Simulation summary

| compound | symmetry | case | functional | total spin moment per cell [μB] | maximum spin magnetic moment on a single atom [μB] |
|---|---|---|---|---|---|
| Na4TiP2O9 | Cmme, #67 | point defect Mg_Na (site 1 of 3), site fraction 1/8 | r2SCAN meta-GGA | 1 | 0.432 |